Computed values

Formula & System & Method & Remark & Result \\
\hline
F-43m SiGe containing 3.7×10²⁰ cm⁻³ of Al_Si defects (1.56% of Si sites) & ordered alloy supercell, periodic charge-neutral doping, pristine r2SCAN lattice constants, SOC not included & TASK on r²SCAN geometries & not checked against measurements & Fermi level position below the valence band maximum 0.207 eV; energy difference between the conduction band edge and the Fermi level (E$_c$ − E$_F$) 1.276 eV \\
GaAs (F-43m) with 6.25% of the As atoms replaced by C (1.4×10²¹ cm⁻³) & without spin-orbit coupling, periodic arrangement of neutral dopant atoms, undoped bulk r2SCAN cell dimensions & TASK on r²SCAN geometries & not checked against measurements & valence band maximum relative to the Fermi level in the undoped crystal with the same hole density and a uniform neutralising background 0.362 eV \\
crystalline silicon (Fd-3m) doped to 1.5×10²¹ cm⁻³ with substitutional boron (3.12 atomic percent) & without spin-orbit coupling, periodic arrangement of neutral dopant atoms, undoped bulk r2SCAN cell dimensions & HSE06 on r²SCAN geometries & not checked against measurements & E$_{VBM}$ − E$_F$ (pristine host, rigid bands, equal hole concentration) 0.394 eV; rigid-band density of states at the Fermi level of the undoped host at the same hole concentration 6.3e+21 per eV per cm³ \\
Ga-doped Si$_3$Ge (P-4m2, 2.08% of Si sites substituted, 7.5×10²⁰ cm⁻³) & ordered alloy, periodic array of neutral dopants, site beside 2 Si and 2 Ge, at the undoped r2SCAN lattice, site symmetry mm2, no spin-orbit coupling & r2SCAN & not checked against measurements; another form is close in energy, and other methods may prefer it & E$_{VBM}$ − E$_F$ (pristine host, rigid bands, equal hole concentration) 0.285 eV; rigid-band density of states at the Fermi level of the undoped host at the same hole concentration 4.4e+21 per eV per cm³ \\
InAs (F-43m) with Mg on 1.56% of the In sites (2.8×10²⁰ cm⁻³) & periodic array of neutral dopants, at the undoped r2SCAN+rVV10 lattice, no spin-orbit coupling & TASK on r²SCAN geometries & not checked against measurements & Fermi level position below the valence band maximum 0.116 eV; energy difference between the conduction band edge and the Fermi level (E$_c$ − E$_F$) 0.810 eV \\
In-doped Si$_3$Ge (P-4m2, 1.56% of Ge sites substituted, 1.9×10²⁰ cm⁻³) & ordered alloy supercell, periodic charge-neutral doping, pristine r2SCAN lattice constants, SOC not included & TASK on r²SCAN geometries & not checked against measurements & E$_{VBM}$ − E$_F$ (pristine host, rigid bands, equal hole concentration) 0.138 eV; rigid-band density of states at the Fermi level of the undoped host at the same hole concentration 2.3e+21 per eV per cm³ \\
Zn-doped GaN (P63mc, 6.25% of Ga sites substituted, 2.7×10²¹ cm⁻³) & without spin-orbit coupling, periodic arrangement of neutral dopant atoms, undoped bulk r2SCAN cell dimensions & LAK on r²SCAN geometries & not checked against measurements & E$_{VBM}$ − E$_F$ (pristine host, rigid bands, equal hole concentration) 0.266 eV; rigid-band density of states at the Fermi level of the undoped host at the same hole concentration 1.6e+22 per eV per cm³ \\
Mg-doped GaN (P63mc, 6.25% of Ga sites substituted, 2.7×10²¹ cm⁻³) & without spin-orbit coupling, periodic arrangement of neutral dopant atoms, undoped bulk r2SCAN cell dimensions & LAK on r²SCAN geometries & not checked against measurements & valence band maximum relative to the Fermi level in the undoped crystal with the same hole density and a uniform neutralising background 0.264 eV \\